Relaxed structures from a DFT study of an Al vacancy near the interface of pseudomorphic Al0.5Ga0.5N on GaN(0001)

They can include metastable forms and reference structures, such as a clean host or a free molecule. Learned potentials proposed many of the starting structures, and made any amorphous part.

A periodic cell (Al39Ga120N160, charge +1), relaxed in r2SCAN:
319
Lattice="12.7344 0 0 0 11.0283 0 0 0 25.6158" pbc="T T T"
N 0.001 1.841 0.722
N 3.211 1.837 0.675
N 6.367 1.839 0.724
N 9.518 1.841 0.675
N 1.601 4.593 0.677
N 11.131 4.595 0.722
N 4.812 4.662 0.724
N 7.917 4.66 0.678
N 3.256 7.345 0.723
N 9.48 7.346 0.722
N 12.732 7.347 0.676
N 4.816 10.042 0.679
N 7.915 10.048 0.723
N 1.604 10.109 0.722
N 11.127 10.108 0.677
Ga 1.605 0.93 1.346
Ga 4.787 0.884 1.338
Ga 7.944 0.894 1.349
Ga 11.127 0.925 1.334
Ga 0.004 3.684 1.348
Ga 3.201 3.692 1.333
Ga 9.52 3.693 1.333
Ga 1.61 6.428 1.332
Ga 11.123 6.435 1.343
Ga 12.727 9.191 1.336
Ga 6.37 3.68 1.362
Ga 4.895 6.502 1.399
Ga 7.843 6.492 1.39
Ga 6.36 9.051 1.391
Ga 3.194 9.188 1.36
Ga 9.547 9.189 1.36
N 1.595 0.923 3.295
N 4.775 0.905 3.29
N 7.958 0.908 3.296
N 11.137 0.921 3.288
N 0.001 3.682 3.297
N 3.19 3.677 3.286
N 6.367 3.672 3.306
N 9.539 3.678 3.286
N 1.595 6.436 3.285
N 4.783 6.436 3.343
N 7.95 6.434 3.337
N 11.137 6.438 3.292
N 3.185 9.189 3.304
N 6.364 9.178 3.338
N 9.55 9.19 3.304
N 12.731 9.191 3.289
Ga 3.187 1.838 3.932
Ga 6.365 1.829 3.937
Ga 9.547 1.838 3.932
Ga 12.732 1.84 3.929
Ga 1.595 4.596 3.933
Ga 4.775 4.59 3.949
Ga 11.137 4.596 3.929
Ga 0 7.353 3.93
Ga 3.18 7.352 3.948
Ga 9.552 7.353 3.948
Ga 1.589 10.111 3.934
Ga 11.143 10.113 3.937
Ga 7.957 4.59 3.953
Ga 6.367 7.35 3.999
Ga 4.772 10.106 3.954
Ga 7.96 10.106 3.951
N 3.184 1.837 5.886
N 6.366 1.835 5.89
N 9.549 1.838 5.886
N 12.733 1.838 5.884
N 1.592 4.595 5.885
N 4.774 4.592 5.899
N 7.957 4.592 5.901
N 11.14 4.595 5.883
N -0.001 7.351 5.884
N 3.181 7.352 5.898
N 6.366 7.351 5.934
N 9.551 7.352 5.898
N 1.59 10.109 5.887
N 4.773 10.108 5.902
N 7.959 10.108 5.901
N 11.142 10.109 5.888
Ga 1.59 0.919 6.525
Ga 4.773 0.919 6.533
Ga 7.959 0.919 6.533
Ga 11.142 0.919 6.525
Ga 3.181 3.674 6.53
Ga 6.365 3.672 6.537
Ga 9.552 3.674 6.53
Ga 12.733 3.676 6.523
Ga 1.588 6.431 6.53
Ga 4.769 6.429 6.545
Ga 7.963 6.429 6.545
Ga 11.143 6.431 6.53
Ga -0.001 9.189 6.526
Ga 3.179 9.19 6.536
Ga 6.366 9.194 6.546
Ga 9.552 9.19 6.536
N 1.589 0.918 8.482
N 4.773 0.919 8.485
N 7.958 0.919 8.487
N 11.142 0.918 8.479
N 3.181 3.674 8.483
N 6.365 3.674 8.49
N 9.551 3.674 8.483
N 12.732 3.675 8.48
N 1.589 6.431 8.482
N 4.771 6.43 8.496
N 7.96 6.431 8.494
N 11.142 6.431 8.485
N 3.18 9.189 8.49
N 6.366 9.191 8.495
N 9.55 9.189 8.49
N 12.733 9.189 8.48
Ga 3.181 1.837 9.12
Ga 6.364 1.835 9.124
Ga 9.552 1.837 9.12
Ga 12.732 1.837 9.119
Ga 1.59 4.594 9.118
Ga 4.771 4.591 9.126
Ga 7.96 4.592 9.123
Ga 11.141 4.593 9.121
Ga 0 7.352 9.119
Ga 3.178 7.35 9.125
Ga 6.367 7.351 9.124
Ga 9.551 7.35 9.125
Ga 1.587 10.108 9.121
Ga 4.773 10.11 9.123
Ga 7.958 10.109 9.126
Ga 11.144 10.11 9.119
N 3.183 1.837 11.074
N 6.363 1.834 11.08
N 9.553 1.837 11.073
N 12.73 1.836 11.077
N 1.591 4.595 11.073
N 4.77 4.591 11.082
N 7.96 4.593 11.076
N 11.14 4.592 11.078
N 3.178 7.349 11.082
N 9.549 7.349 11.082
N 0.001 7.353 11.073
N 6.368 7.352 11.078
N 1.586 10.107 11.079
N 4.775 10.11 11.077
N 7.956 10.107 11.082
N 11.145 10.11 11.073
Ga 1.59 0.919 11.707
Ga 4.771 0.918 11.717
Ga 7.96 0.919 11.707
Ga 11.14 0.917 11.717
Ga 0 3.675 11.707
Ga 3.178 3.673 11.717
Ga 6.367 3.674 11.706
Ga 9.549 3.673 11.717
Ga 1.587 6.43 11.717
Ga 4.774 6.432 11.706
Ga 7.957 6.43 11.717
Ga 11.144 6.432 11.707
Ga 3.181 9.19 11.706
Ga 6.364 9.188 11.717
Ga 9.553 9.19 11.706
Ga 12.731 9.188 11.717
N 1.621 0.936 13.662
N 4.742 0.901 13.684
N 7.99 0.938 13.661
N 11.111 0.9 13.685
N 0.03 3.692 13.662
N 3.149 3.656 13.684
N 6.397 3.692 13.659
N 9.521 3.656 13.684
N 1.558 6.412 13.684
N 4.804 6.449 13.661
N 7.928 6.413 13.685
N 11.175 6.449 13.661
N 3.211 9.208 13.66
N 6.335 9.172 13.685
N 9.584 9.208 13.66
N 12.702 9.171 13.685
Ga 0 1.838 14.278
Al 3.181 1.837 14.264
Ga 6.367 1.837 14.274
Al 9.552 1.837 14.264
Al 1.59 4.594 14.265
Ga 4.774 4.591 14.27
Al 7.959 4.591 14.259
Ga 11.143 4.594 14.276
Al -0.001 7.351 14.264
Ga 3.18 7.352 14.271
Al 6.366 7.351 14.258
Ga 9.554 7.352 14.27
Ga 1.59 10.11 14.276
Al 4.772 10.11 14.259
Ga 7.962 10.11 14.27
Al 11.143 10.109 14.265
N 3.148 1.818 16.163
N 9.519 1.818 16.162
N 0.028 1.855 16.241
N 6.395 1.852 16.237
N 1.557 4.575 16.164
N 4.803 4.606 16.231
N 7.926 4.569 16.156
N 11.171 4.611 16.239
N 6.333 7.331 16.157
N 12.701 7.332 16.163
N 3.207 7.369 16.232
N 9.584 7.369 16.232
N 1.618 10.126 16.239
N 4.737 10.091 16.156
N 7.992 10.128 16.231
N 11.111 10.09 16.164
Al 1.594 0.921 16.801
Ga 4.765 0.914 16.799
Al 7.964 0.922 16.795
Ga 11.134 0.914 16.805
Al 0.003 3.678 16.802
Ga 3.173 3.669 16.801
Al 6.37 3.675 16.792
Ga 9.543 3.669 16.802
Ga 1.581 6.427 16.802
Al 4.772 6.43 16.777
Ga 7.958 6.423 16.779
Al 11.148 6.434 16.798
Al 3.184 9.192 16.793
Ga 6.358 9.192 16.778
Al 9.556 9.192 16.793
Ga 12.726 9.184 16.805
N 1.627 0.94 18.701
N 7.993 0.939 18.696
N 0.034 3.696 18.701
N 6.4 3.693 18.693
N 4.8 6.446 18.671
N 7.935 6.407 18.739
N 11.178 6.452 18.699
N 3.216 9.208 18.694
N 6.334 9.18 18.738
N 9.586 9.209 18.693
N 4.741 0.899 18.766
N 11.108 0.901 18.772
N 3.151 3.655 18.769
N 9.518 3.655 18.769
N 1.557 6.413 18.77
N 12.701 9.169 18.771
Al 6.364 7.349 19.245
Ga 0.006 1.842 19.334
Al 3.18 1.834 19.335
Ga 6.373 1.839 19.326
Al 9.543 1.835 19.336
Al 1.587 4.591 19.333
Ga 4.781 4.598 19.317
Al 7.953 4.591 19.318
Ga 11.148 4.598 19.333
Al 12.729 7.348 19.338
Ga 3.19 7.354 19.318
Ga 9.557 7.354 19.316
Ga 1.597 10.114 19.33
Al 4.771 10.104 19.317
Ga 7.964 10.112 19.314
Al 11.138 10.107 19.331
N 6.335 7.332 21.112
N 3.159 1.818 21.237
N 9.502 1.818 21.239
N 1.561 4.574 21.232
N 7.914 4.585 21.222
N 12.697 7.327 21.241
N 4.748 10.074 21.221
N 11.103 10.09 21.228
N 0.031 1.858 21.302
N 6.396 1.852 21.297
N 4.813 4.627 21.295
N 11.166 4.613 21.303
N 3.229 7.364 21.297
N 9.567 7.367 21.293
N 1.626 10.128 21.299
N 7.98 10.114 21.29
Al 4.831 6.463 21.784
Ga 7.905 6.455 21.791
Ga 6.361 9.129 21.791
Al 1.599 0.925 21.865
Ga 4.774 0.895 21.859
Al 7.952 0.903 21.861
Ga 11.13 0.919 21.863
Al 0.003 3.683 21.866
Ga 3.186 3.679 21.86
Al 6.368 3.674 21.853
Ga 9.527 3.68 21.861
Ga 1.594 6.428 21.86
Al 11.131 6.436 21.865
Al 3.188 9.189 21.853
Al 9.552 9.191 21.85
Ga 12.725 9.188 21.861
N 5.069 6.597 23.703
N 4.77 0.82 23.827
N 7.966 0.871 23.766
N 11.094 0.918 23.825
N 1.64 0.955 23.762
N 0.036 3.716 23.764
N 3.203 3.69 23.83
N 6.395 3.676 23.753
N 9.455 3.701 23.83
N 1.609 6.426 23.83
N 11.121 6.468 23.77
N 7.656 6.559 23.767
N 6.329 8.857 23.768
N 3.216 9.204 23.751
N 9.583 9.21 23.75
N 12.697 9.179 23.823
N 6.339 7.332 24.24
Al 3.214 1.827 24.396
Ga 6.368 1.813 24.394
Al 9.514 1.838 24.395
Ga 0.005 1.853 24.389
Al 1.608 4.599 24.4
Ga 4.845 4.642 24.401
Al 7.873 4.637 24.407
Ga 11.128 4.602 24.392
Ga 3.255 7.382 24.4
Ga 9.482 7.39 24.398
Al 12.729 7.358 24.396
Al 4.778 10.009 24.407
Ga 7.952 10.023 24.399
Ga 1.596 10.12 24.389
Al 11.136 10.12 24.397

A periodic cell (Al39Ga120N160, charge +1), relaxed in r2SCAN:
319
Lattice="12.7344 0 0 0 11.0283 0 0 0 25.6158" pbc="T T T"
N 6.222 7.428 0.421
N 7.938 4.618 0.614
N 9.496 7.343 0.629
N 9.523 1.836 0.671
N 12.709 1.845 0.723
N 3.159 1.862 0.68
N 6.349 1.856 0.724
N 1.572 4.607 0.682
N 4.766 4.623 0.731
N 11.128 4.595 0.705
N 3.115 7.389 0.748
N 12.693 7.359 0.673
N 1.548 10.132 0.731
N 4.705 10.148 0.702
N 7.921 10.106 0.721
N 11.102 10.104 0.67
Ga 7.894 6.46 1.214
Ga 7.942 0.927 1.346
Ga 11.114 0.914 1.335
Ga 3.155 3.691 1.342
Ga 6.36 3.695 1.341
Ga 9.536 3.679 1.318
Ga 12.721 3.683 1.349
Ga 11.102 6.437 1.314
Ga 4.702 6.465 1.309
Ga 6.296 9.235 1.293
Ga 9.523 9.178 1.318
Ga 12.692 9.193 1.34
Ga 1.571 0.941 1.356
Ga 4.739 0.952 1.352
Ga 1.532 6.437 1.351
Ga 3.129 9.224 1.381
N 7.897 6.457 3.192
N 6.329 9.19 3.246
N 1.571 0.934 3.305
N 4.751 0.935 3.299
N 7.935 0.925 3.292
N 11.114 0.925 3.288
N 3.161 3.69 3.292
N 6.349 3.69 3.283
N 9.519 3.688 3.269
N 12.711 3.686 3.297
N 1.556 6.441 3.299
N 11.104 6.444 3.269
N 4.753 6.457 3.257
N 3.15 9.208 3.317
N 9.522 9.191 3.269
N 12.703 9.198 3.292
Ga 9.526 1.848 3.928
Ga 12.707 1.847 3.935
Ga 3.16 1.853 3.944
Ga 6.347 1.85 3.932
Ga 1.567 4.604 3.941
Ga 4.755 4.613 3.917
Ga 7.933 4.621 3.902
Ga 11.115 4.606 3.92
Ga 3.151 7.364 3.929
Ga 6.335 7.366 3.919
Ga 9.506 7.355 3.896
Ga 12.696 7.361 3.932
Ga 1.555 10.124 3.944
Ga 4.749 10.122 3.932
Ga 7.93 10.109 3.909
Ga 11.11 10.114 3.928
N 3.166 1.847 5.893
N 6.35 1.849 5.882
N 9.53 1.848 5.88
N 12.713 1.845 5.888
N 1.573 4.601 5.891
N 4.758 4.608 5.872
N 7.941 4.612 5.859
N 11.122 4.603 5.875
N 3.165 7.358 5.881
N 6.347 7.36 5.868
N 9.521 7.354 5.856
N 12.709 7.359 5.884
N 1.568 10.118 5.894
N 4.759 10.117 5.882
N 7.935 10.113 5.866
N 11.117 10.114 5.881
Ga 1.572 0.928 6.532
Ga 4.76 0.928 6.526
Ga 7.941 0.923 6.518
Ga 11.121 0.925 6.523
Ga 3.168 3.687 6.526
Ga 6.352 3.689 6.515
Ga 9.53 3.687 6.515
Ga 12.713 3.683 6.525
Ga 1.57 6.441 6.524
Ga 4.756 6.441 6.523
Ga 7.938 6.442 6.519
Ga 11.116 6.439 6.516
Ga 3.164 9.198 6.524
Ga 6.349 9.197 6.521
Ga 9.526 9.192 6.513
Ga 12.71 9.197 6.526
N 1.58 0.924 8.486
N 4.765 0.923 8.479
N 7.947 0.921 8.475
N 11.13 0.923 8.477
N 3.175 3.682 8.479
N 6.357 3.682 8.473
N 9.537 3.681 8.471
N 12.721 3.681 8.482
N 1.58 6.439 8.478
N 4.765 6.438 8.478
N 7.946 6.438 8.472
N 11.127 6.438 8.474
N 3.172 9.194 8.48
N 6.356 9.193 8.474
N 9.536 9.192 8.472
N 12.721 9.194 8.48
Ga 3.176 1.844 9.119
Ga 6.357 1.842 9.116
Ga 9.54 1.843 9.113
Ga 12.721 1.841 9.121
Ga 1.583 4.6 9.117
Ga 4.766 4.599 9.119
Ga 7.949 4.6 9.115
Ga 11.128 4.599 9.117
Ga 3.172 7.356 9.12
Ga 6.358 7.357 9.117
Ga 9.537 7.355 9.117
Ga 12.722 7.356 9.115
Ga 1.579 10.112 9.12
Ga 4.766 10.114 9.117
Ga 7.947 10.112 9.117
Ga 11.13 10.113 9.115
N 3.184 1.841 11.075
N 6.362 1.838 11.076
N 9.549 1.84 11.07
N 12.729 1.837 11.08
N 1.592 4.597 11.073
N 4.772 4.595 11.078
N 7.958 4.597 11.071
N 11.137 4.595 11.076
N -0.001 7.353 11.072
N 3.18 7.352 11.078
N 6.367 7.354 11.072
N 9.545 7.351 11.076
N 1.587 10.108 11.08
N 4.775 10.111 11.073
N 7.953 10.109 11.076
N 11.14 10.111 11.071
Ga 1.592 0.92 11.709
Ga 4.773 0.918 11.721
Ga 7.957 0.92 11.708
Ga 11.137 0.918 11.717
Ga 0 3.678 11.707
Ga 3.181 3.676 11.72
Ga 6.367 3.677 11.71
Ga 9.546 3.675 11.717
Ga 1.589 6.433 11.719
Ga 4.775 6.434 11.71
Ga 7.955 6.432 11.719
Ga 11.142 6.434 11.707
Ga 3.184 9.191 11.71
Ga 6.363 9.19 11.72
Ga 9.549 9.191 11.708
Ga 12.73 9.19 11.718
N 1.632 0.935 13.666
N 4.752 0.898 13.692
N 7.994 0.934 13.665
N 11.116 0.898 13.687
N 0.04 3.693 13.664
N 3.162 3.656 13.691
N 6.404 3.692 13.666
N 9.525 3.655 13.687
N 1.57 6.413 13.689
N 4.815 6.449 13.666
N 7.934 6.412 13.688
N 11.181 6.449 13.663
N 3.223 9.206 13.667
N 6.341 9.169 13.689
N 9.586 9.206 13.663
N 12.71 9.17 13.688
Ga 0.008 1.836 14.278
Al 3.193 1.837 14.273
Ga 6.375 1.837 14.287
Al 9.556 1.834 14.269
Al 1.602 4.593 14.27
Ga 4.785 4.595 14.287
Al 7.966 4.591 14.271
Ga 11.151 4.592 14.279
Al 0.01 7.349 14.268
Al 6.375 7.349 14.271
Ga 3.195 7.351 14.286
Ga 9.559 7.35 14.28
Ga 1.602 10.107 14.282
Al 4.784 10.106 14.274
Ga 7.965 10.106 14.283
Al 11.149 10.106 14.268
N 0.044 1.849 16.241
N 3.168 1.816 16.174
N 9.527 1.811 16.17
N 1.578 4.572 16.171
N 7.939 4.569 16.171
N 11.186 4.605 16.242
N 6.351 7.327 16.172
N 12.721 7.327 16.167
N 9.596 7.364 16.243
N 1.639 10.121 16.247
N 4.758 10.083 16.177
N 7.997 10.118 16.248
N 11.121 10.083 16.167
N 6.408 1.852 16.255
N 4.823 4.612 16.254
N 3.235 7.365 16.252
Al 1.612 0.918 16.806
Ga 4.782 0.906 16.82
Al 7.974 0.912 16.811
Ga 11.148 0.908 16.805
Al 0.022 3.673 16.802
Ga 3.196 3.669 16.817
Al 6.386 3.676 16.819
Ga 9.556 3.664 16.81
Ga 1.606 6.425 16.812
Al 4.802 6.434 16.82
Ga 7.969 6.421 16.809
Al 11.165 6.429 16.801
Ga 0.007 9.181 16.805
Al 3.205 9.187 16.817
Ga 6.373 9.174 16.822
Al 9.566 9.187 16.807
N 1.649 0.937 18.705
N 8.005 0.922 18.713
N 0.063 3.689 18.699
N 6.422 3.696 18.727
N 11.207 6.444 18.698
N 4.849 6.455 18.728
N 3.241 9.202 18.721
N 9.596 9.203 18.708
N 4.763 0.885 18.79
N 11.128 0.891 18.769
N 9.538 3.644 18.777
N 3.184 3.657 18.788
N 1.596 6.411 18.78
N 7.959 6.401 18.771
N 6.353 9.147 18.795
N 12.721 9.166 18.769
Ga 0.024 1.835 19.332
Al 3.201 1.831 19.345
Ga 6.392 1.836 19.345
Al 9.562 1.818 19.335
Al 1.613 4.588 19.34
Ga 11.176 4.588 19.326
Al 0.026 7.344 19.33
Ga 9.584 7.342 19.333
Ga 1.616 10.11 19.336
Al 11.154 10.097 19.332
Ga 4.807 4.609 19.365
Al 7.985 4.592 19.351
Ga 3.227 7.35 19.36
Al 6.417 7.327 19.37
Al 4.796 10.09 19.361
Ga 7.973 10.095 19.352
N 3.174 1.821 21.245
N 9.523 1.783 21.232
N 1.588 4.571 21.236
N 0.011 7.325 21.224
N 11.117 10.074 21.227
N 0.045 1.846 21.297
N 6.413 1.854 21.315
N 7.966 4.566 21.255
N 11.205 4.593 21.289
N 6.439 7.286 21.291
N 3.276 7.365 21.345
N 9.638 7.357 21.289
N 1.638 10.128 21.301
N 4.775 10.061 21.272
N 7.978 10.092 21.337
N 4.84 4.651 21.357
Ga 9.583 3.637 21.844
Al 11.199 6.417 21.846
Al 1.611 0.924 21.867
Ga 4.786 0.904 21.872
Al 7.965 0.893 21.872
Ga 11.151 0.895 21.86
Al 0.034 3.667 21.861
Ga 3.208 3.683 21.875
Al 6.401 3.682 21.864
Ga 1.623 6.424 21.869
Al 4.87 6.481 21.923
Ga 6.37 9.108 21.915
Ga 0.005 9.178 21.858
Al 3.192 9.196 21.883
Al 9.569 9.171 21.854
Ga 8.069 6.393 22.019
N 11.224 6.422 23.737
N 9.555 9.15 23.749
N 4.75 0.886 23.834
N 7.968 0.868 23.773
N 11.11 0.864 23.82
N 1.635 0.964 23.763
N 9.561 3.591 23.806
N 0.069 3.688 23.757
N 3.21 3.712 23.839
N 6.436 3.721 23.76
N 1.59 6.423 23.83
N 3.163 9.244 23.774
N 12.687 9.164 23.818
N 4.943 6.686 23.911
N 6.192 8.967 23.958
Ga 9.51 7.237 24.268
Ga -0.001 1.836 24.39
Ga 6.374 1.826 24.398
Al 9.549 1.777 24.395
Al 3.191 1.862 24.402
Al 8.03 4.516 24.358
Al 1.609 4.605 24.405
Ga 11.18 4.576 24.374
Ga 4.851 4.651 24.424
Al 0.002 7.349 24.395
Ga 3.156 7.426 24.434
Ga 7.947 10.018 24.41
Ga 1.552 10.142 24.399
Al 4.683 10.106 24.445
Al 11.118 10.071 24.392
N 6.179 7.465 24.474

A periodic cell (Al39Ga120N160, charge +1), relaxed in r2SCAN:
319
Lattice="12.7344 0 0 0 11.0283 0 0 0 25.6158" pbc="T T T"
N 6.497 7.431 0.425
N 0.024 1.845 0.724
N 3.205 1.838 0.673
N 6.38 1.861 0.723
N 9.567 1.869 0.68
N 1.598 4.594 0.664
N 4.787 4.627 0.663
N 7.96 4.626 0.689
N 11.156 4.612 0.729
N 3.225 7.346 0.661
N 0.03 7.361 0.677
N 9.613 7.393 0.747
N 1.628 10.108 0.719
N 4.806 10.104 0.685
N 11.179 10.133 0.685
N 8.021 10.156 0.745
Ga 4.827 6.46 1.245
Ga 1.618 0.924 1.347
Ga 4.787 0.924 1.337
Ga 11.157 0.939 1.343
Ga 3.191 3.685 1.312
Ga 6.367 3.703 1.333
Ga 9.559 3.697 1.343
Ga 1.619 6.429 1.315
Ga 8.024 6.461 1.3
Ga 0.025 9.196 1.341
Ga 3.213 9.18 1.331
Ga 6.423 9.239 1.298
Ga 7.987 0.966 1.361
Ga 0.018 3.684 1.35
Ga 11.193 6.447 1.363
Ga 9.607 9.229 1.38
N 4.829 6.463 3.215
N 6.395 9.192 3.25
N 1.614 0.929 3.297
N 4.794 0.925 3.287
N 7.976 0.94 3.305
N 11.156 0.934 3.297
N 0.019 3.688 3.299
N 3.205 3.69 3.271
N 6.381 3.693 3.281
N 9.562 3.693 3.294
N 1.62 6.442 3.273
N 11.17 6.446 3.308
N 7.973 6.459 3.251
N 0.021 9.201 3.295
N 3.208 9.195 3.28
N 9.58 9.211 3.317
Ga 0.02 1.848 3.935
Ga 3.204 1.852 3.928
Ga 6.379 1.855 3.931
Ga 9.569 1.856 3.943
Ga 1.613 4.606 3.925
Ga 4.794 4.62 3.902
Ga 7.971 4.615 3.919
Ga 11.161 4.605 3.938
Ga 0.032 7.363 3.936
Ga 3.218 7.357 3.903
Ga 6.394 7.369 3.925
Ga 9.574 7.367 3.929
Ga 1.617 10.117 3.929
Ga 4.799 10.114 3.916
Ga 7.98 10.125 3.928
Ga 11.172 10.128 3.947
N 0.015 1.846 5.889
N 3.199 1.849 5.881
N 9.564 1.849 5.894
N 6.379 1.851 5.883
N 1.607 4.603 5.88
N 4.788 4.613 5.862
N 7.97 4.61 5.874
N 11.156 4.603 5.89
N 0.019 7.36 5.888
N 3.206 7.356 5.862
N 6.383 7.362 5.873
N 9.563 7.36 5.882
N 1.611 10.116 5.883
N 4.794 10.115 5.872
N 7.97 10.119 5.881
N 11.16 10.12 5.896
Ga 1.607 0.927 6.524
Ga 4.788 0.926 6.518
Ga 7.969 0.929 6.525
Ga 11.157 0.93 6.532
Ga 0.015 3.684 6.526
Ga 3.2 3.688 6.516
Ga 6.376 3.691 6.516
Ga 9.56 3.688 6.525
Ga 1.612 6.441 6.518
Ga 4.79 6.442 6.52
Ga 7.972 6.443 6.524
Ga 11.158 6.442 6.525
Ga 0.018 9.198 6.528
Ga 3.202 9.194 6.515
Ga 6.381 9.199 6.523
Ga 9.563 9.199 6.524
N 1.599 0.923 8.481
N 4.782 0.922 8.474
N 7.964 0.924 8.482
N 11.149 0.925 8.485
N 0.007 3.681 8.483
N 3.193 3.682 8.473
N 6.372 3.683 8.475
N 9.555 3.683 8.48
N 1.602 6.439 8.475
N 4.783 6.438 8.476
N 7.965 6.439 8.477
N 11.149 6.439 8.482
N 0.008 9.195 8.482
N 3.192 9.193 8.474
N 6.374 9.194 8.477
N 9.556 9.195 8.481
Ga 0.006 1.842 9.12
Ga 3.192 1.844 9.113
Ga 6.371 1.843 9.116
Ga 9.556 1.844 9.118
Ga 1.601 4.601 9.114
Ga 4.78 4.599 9.118
Ga 7.964 4.601 9.117
Ga 11.147 4.599 9.119
Ga 0.009 7.356 9.116
Ga 3.19 7.356 9.117
Ga 6.374 7.358 9.117
Ga 9.556 7.357 9.119
Ga 1.6 10.112 9.117
Ga 4.783 10.114 9.115
Ga 7.964 10.114 9.12
Ga 11.15 10.114 9.118
N 3.186 1.84 11.071
N 6.364 1.838 11.077
N 9.551 1.84 11.075
N 12.732 1.837 11.08
N 1.594 4.597 11.072
N 4.773 4.595 11.078
N 7.959 4.598 11.073
N 11.138 4.595 11.079
N 0.002 7.353 11.073
N 3.182 7.351 11.077
N 6.368 7.354 11.073
N 9.547 7.352 11.079
N 1.59 10.108 11.078
N 4.778 10.111 11.072
N 7.956 10.109 11.079
N 11.144 10.111 11.075
Ga 1.593 0.92 11.706
Ga 4.773 0.918 11.717
Ga 7.958 0.921 11.709
Ga 11.138 0.918 11.719
Ga 0 3.678 11.706
Ga 3.181 3.675 11.717
Ga 6.367 3.677 11.708
Ga 9.546 3.676 11.719
Ga 1.589 6.432 11.717
Ga 4.776 6.434 11.708
Ga 7.955 6.433 11.719
Ga 11.142 6.435 11.707
Ga 3.185 9.191 11.707
Ga 6.364 9.19 11.719
Ga 9.55 9.192 11.709
Ga 12.732 9.189 11.717
N 1.617 0.933 13.663
N 4.739 0.897 13.688
N 7.983 0.934 13.667
N 11.102 0.898 13.689
N 0.022 3.692 13.663
N 3.146 3.654 13.688
N 6.392 3.691 13.666
N 9.51 3.655 13.689
N 1.553 6.412 13.688
N 4.799 6.448 13.666
N 7.919 6.412 13.69
N 11.164 6.449 13.664
N 3.21 9.205 13.664
N 6.33 9.169 13.689
N 9.574 9.206 13.666
N 12.695 9.17 13.688
Al 3.177 1.832 14.267
Ga 6.361 1.835 14.284
Al 9.542 1.836 14.271
Ga 12.727 1.835 14.277
Al 1.583 4.591 14.265
Ga 4.769 4.591 14.28
Al 7.95 4.593 14.271
Ga 11.133 4.593 14.28
Ga 3.176 7.35 14.279
Al 6.359 7.349 14.27
Al 12.724 7.349 14.267
Ga 9.542 7.35 14.282
Ga 1.586 10.106 14.278
Al 4.77 10.105 14.27
Ga 7.952 10.107 14.284
Al 11.133 10.106 14.27
N 0.017 1.847 16.24
N 3.141 1.807 16.168
N 9.502 1.815 16.173
N 1.544 4.567 16.165
N 4.792 4.603 16.246
N 7.911 4.573 16.173
N 11.154 4.607 16.245
N 6.319 7.326 16.172
N 12.683 7.326 16.167
N 3.198 7.363 16.245
N 9.562 7.365 16.248
N 1.611 10.117 16.242
N 4.734 10.081 16.171
N 11.094 10.084 16.171
N 6.385 1.849 16.251
N 7.974 10.12 16.25
Al 1.582 0.913 16.801
Ga 4.757 0.903 16.814
Al 7.95 0.913 16.814
Ga 11.12 0.91 16.809
Ga 3.159 3.66 16.802
Al 6.36 3.672 16.81
Ga 9.525 3.668 16.816
Al 12.72 3.67 16.8
Ga 1.565 6.42 16.801
Al 4.763 6.427 16.802
Ga 7.934 6.424 16.816
Al 11.126 6.43 16.807
Al 3.178 9.187 16.806
Ga 6.348 9.176 16.816
Al 9.54 9.187 16.813
Ga 12.713 9.18 16.806
N 1.61 0.925 18.7
N 7.976 0.925 18.718
N 0.008 3.686 18.698
N 6.387 3.69 18.715
N 4.784 6.438 18.705
N 11.145 6.448 18.708
N 3.211 9.2 18.71
N 9.565 9.202 18.718
N 4.734 0.879 18.784
N 11.09 0.897 18.774
N 3.129 3.638 18.768
N 9.489 3.656 18.786
N 1.531 6.402 18.767
N 7.897 6.413 18.789
N 6.322 9.15 18.79
N 12.686 9.165 18.771
Al 3.164 1.814 19.334
Ga 6.359 1.833 19.346
Al 9.527 1.832 19.346
Ga 12.726 1.832 19.334
Al 1.562 4.577 19.327
Ga 4.754 4.579 19.321
Ga 11.127 4.592 19.34
Ga 3.159 7.342 19.319
Al 6.327 7.331 19.347
Al 12.702 7.342 19.332
Ga 1.585 10.101 19.336
Al 11.123 10.103 19.337
Al 7.931 4.599 19.359
Ga 9.528 7.35 19.354
Al 4.767 10.086 19.356
Ga 7.945 10.1 19.357
N 3.141 1.781 21.229
N 9.491 1.821 21.244
N 1.525 4.552 21.218
N 12.658 7.324 21.226
N 11.096 10.088 21.231
N 0.021 1.841 21.3
N 6.382 1.856 21.316
N 4.763 4.584 21.296
N 7.888 4.611 21.274
N 11.144 4.609 21.306
N 3.168 7.344 21.294
N 6.249 7.289 21.273
N 9.528 7.367 21.338
N 4.758 10.047 21.27
N 1.622 10.103 21.303
N 7.958 10.104 21.342
Al 4.689 6.382 21.834
Al 1.585 0.896 21.868
Ga 4.763 0.886 21.873
Al 7.942 0.917 21.88
Ga 11.119 0.916 21.869
Ga 3.128 3.63 21.858
Al 6.34 3.681 21.875
Ga 9.509 3.683 21.876
Al 12.708 3.663 21.864
Ga 1.527 6.4 21.856
Al 11.11 6.431 21.875
Ga 7.877 6.469 21.918
Ga 6.359 9.111 21.917
Al 3.181 9.163 21.87
Al 9.553 9.2 21.881
Ga 12.714 9.177 21.864
N 4.77 0.818 23.834
N 1.634 0.899 23.762
N 7.977 0.949 23.775
N 11.096 0.928 23.828
N 3.104 3.6 23.808
N 9.444 3.726 23.837
N 12.731 3.684 23.758
N 6.337 3.76 23.765
N 1.507 6.377 23.805
N 11.141 6.466 23.77
N 3.266 9.115 23.759
N 12.712 9.168 23.823
N 9.634 9.252 23.77
N 7.79 6.649 23.966
N 6.474 8.954 23.963
Ga 4.667 4.7 24.314
Ga 3.234 7.2 24.312
Ga 0.012 1.833 24.392
Al 3.19 1.791 24.397
Ga 6.35 1.86 24.398
Al 9.532 1.875 24.403
Al 1.555 4.563 24.385
Ga 11.123 4.609 24.399
Al 7.866 4.656 24.436
Al 12.724 7.35 24.399
Ga 9.581 7.436 24.433
Al 4.793 10.007 24.432
Ga 1.626 10.066 24.39
Ga 8.041 10.126 24.432
Al 11.177 10.141 24.408
N 6.535 7.456 24.492
